Computed values

Formula & Space group & Method & V/N [Å3/atom] \\
\hline
Hg$_{2}$MnF$_{6}$ & C2/c & r²SCAN+U+rVV10 & 13.6 \\
Na$_{2}$Ba$_{5}$Sr$_{10}$Si$_{32}$ & P1 & DFT (r2SCAN) & 26.7 \\
SiAs$_{2}$Se$_{5}$ & P2$_{1}$/c & DFT (r2SCAN) & 28.6 \\
Ga$_{2}$O$_{2}$(SeO$_{3}$) & P$\bar{1}$ & r²SCAN+rVV10 & 11.9 \\